First-principles data

[r2SCAN] Cs2PSbZn2 (space group Pmmn, No. 59): density = 4.699 g/cm³, ⟨d_NN⟩ = 2.866 Å
[PBEsol] intermetallic TiNiPb (space group Cmcm, No. 63): density = 10.71 g/cm³, ⟨d_NN⟩ = 2.659 Å, lattice constant a = 4.449 Å, b = 7.699 Å, lattice parameter c = 5.683 Å, average distance from the Ni site to its 11 nearest neighbors = 2.817 Å
[r2SCAN] O6SbScY2 (space group R3, No. 146): density = 5.325 g/cm³, ⟨d_NN⟩ = 2.157 Å, lattice constant a = 5.791 Å, lattice parameter c = 28.38 Å, average distance from the Y site to its 6 nearest neighbors = 2.294 Å
[r2SCAN] intermetallic AlCrRh4Ga2 (space group P4/mmm, No. 123): density = 9.691 g/cm³, ⟨d_NN⟩ = 2.589 Å, lattice constant a = 4.238 Å, lattice parameter c = 6.012 Å, average distance from the Al site to its 8 nearest neighbors = 2.580 Å
[r2SCAN] SrHg4Ge3 (strontium mercury germanide) (space group P4/mmm, No. 123): density = 9.403 g/cm³, ⟨d_NN⟩ = 2.805 Å, lattice constant a = 4.917 Å, lattice parameter c = 8.092 Å, average distance from the Hg site to its 5 nearest neighbors = 2.875 Å
[r²SCAN+D3(BJ)] C6H18B3Cl6N3Pb3 (space group R3c, No. 161): density = 3.050 g/cm³, ⟨d_NN⟩ = 1.402 Å, lattice constant a = 16.79 Å, lattice parameter c = 13.38 Å, average distance from the Pb site to its 4 nearest neighbors = 2.366 Å
[r²SCAN+rVV10] Hf2S2SeTe (space group Cm, No. 8), Cm configuration, 50% heteroatomic pairs: density = 6.794 g/cm³, ⟨d_NN⟩ = 2.609 Å, lattice constant a = 12.60 Å, b = 7.279 Å, lattice parameter c = 7.950 Å, lattice parameter β (conventional cell) = 122.7 °
[r2SCAN] Pb2SSn4Te5 (space group P3m1, No. 156): density = 6.803 g/cm³, ⟨d_NN⟩ = 3.127 Å, lattice constant a = 4.478 Å, lattice parameter c = 21.92 Å, average distance from the Pb site to its 6 nearest neighbors = 3.197 Å
[rev-vdW-DF2] BiInAs2 (space group R3m): density = 7.752 g/cm³, ⟨d_NN⟩ = 2.884 Å, lattice constant a = 4.028 Å, lattice parameter c = 21.66 Å, average distance from the In site to its 3 nearest neighbors = 2.840 Å
[HSE06] K3InF6 (potassium indium fluoride) (space group I4/m, No. 87): density = 3.150 g/cm³, ⟨d_NN⟩ = 2.260 Å, lattice constant a = 6.303 Å, lattice parameter c = 9.185 Å, average distance from the In site to its 6 nearest neighbors = 2.079 Å
[r²SCAN+D3(BJ)] NbPt2Se3Te3 (space group P3m1, No. 156): density = 8.479 g/cm³, ⟨d_NN⟩ = 2.620 Å, lattice constant a = 3.796 Å, lattice parameter c = 17.30 Å, average distance from the Nb site to its 6 nearest neighbors = 2.739 Å
[r2SCAN] GeSeSn (space group P4/nmm, No. 129): density = 6.261 g/cm³, ⟨d_NN⟩ = 2.780 Å, lattice constant a = 3.708 Å, lattice parameter c = 10.43 Å, average distance from the Sn site to its 9 nearest neighbors = 3.122 Å